PW91 run on ordered NaI0.25Cl0.75 (space group Pm-3m) (remark: doubtful: it includes the strain energy of another functional's geometry) finished: mixing enthalpy with respect to Fm-3m NaCl and Fm-3m NaI = 51.85 meV atom⁻¹